rigid-ion Morse (force field) run on cubic ordered Ba0.25Ca0.75O [#221] finished: volume = 16 Å3/atom